Q: What does sX-LDA give for Sr3PbZr4Se12 [Pm] (remark: doubtful: it includes the strain energy of another functional's geometry)?
A: The energy relative to the composition-weighted average of SrZrSe$_{3}$ and PbZrSe$_{3}$ in their Pnma forms is 5.690 meV per atom.